{"formula": "rhombohedral niobium tungsten vanadium carbide Nb2WV3C3", "sg": "R3, rhombohedral", "xc": "TPSS", "energy of mixing from NbVC and WVC in the P3m1 structure [meV/atom]": -8.457}